Calculated properties

With DFT (PBEsol), we obtain for orthorhombic LaInO3 (space group Pnma, No. 62) (-1.5% uniaxial strain parallel to [100]) an E_strained − E_unstrained of 1.472 meV atom⁻¹ and a tension-positive uniaxial stress of -2.225 GPa.